Sc (Im-3m): theory against experiment

Lattice constant a: calculated: PBE 3.674 Å; PBEsol 3.627 Å | measured: 3.752 Å (β, bcc, 1623 K)